| Compound | Case | Theory | Result |
|---|---|---|---|
| solid Al2(C2H6NO)2(Et)4 (C2H6NO has SMILES NCC[O-]) | molecular crystal, space group P21/c, 2 formula units per primitive cell | rev-vdW-DF2 | mean Al–O bond distance 1.910 Å; mean Al–C bond distance 2.011 Å; mean Al–N bond distance 2.154 Å; minimum intermolecular C–H distance 2.47 Å; shortest H···H contact between neighboring molecules 2.12 Å; minimum intermolecular N–C distance 3.42 Å |
| solid Al2(C5H9O2)2(C4H9)4 (C5H9O2 has SMILES [O-]CC1CCCO1, C4H9 has SMILES [CH2-]C(C)C) | crystalline molecular solid, P-1 symmetry, primitive-cell Z = 1 | rev-vdW-DF2 | mean Al–O bond distance 2.009 Å; mean Al–C bond distance 1.998 Å; shortest H···H contact between neighboring molecules 2.10 Å; minimum intermolecular C–H distance 2.87 Å; shortest C···C contact between neighboring molecules 3.62 Å |